[r2SCAN + one-dimensional multiphonon theory with HSE06 coupling] InGaZnO4 (P2/m), Al on Zn's site next to a vacancy of O, with its cations ordered, on the O site with 3 In + 1 Zn neighbours at a mean 2.12 Å, net spin 1 μB at charge +2 and 0 μB at charge +1, in a metastable form at charge +1 (remark: one charge is never the lowest (negative U); the pair isn't bound at some charges; near or past the s-wave limit, so it only shows fast capture; such values missed their lab check badly, and real capture can be far faster): electron capture cross section by direct multiphonon emission at 300 K for the defect in charge state +2 = 1.6e-12 cm²